First-principles data

formula & space group & theory & remark & result \\
\hline
wurtzite BN & - & r²SCAN+rVV10 & or more & electrons' least distance to the next band, among the states near their edge 5.00 eV; electrons' distance to the next band at their edge 5.00 eV \\
SiS2 & C2/c & r²SCAN+rVV10 & - & electrons' least distance to the next band, among the states near their edge 0.00 eV; electron mass in the lightest direction 0.48 mₑ; electron mass in the heaviest direction 3.20 mₑ; distance from the electrons' edge to the other spin's 0.00 eV; electrons' distance to the next band at their edge 0.12 eV; holes' least distance to the next band, among the states near their edge 0.11 eV \\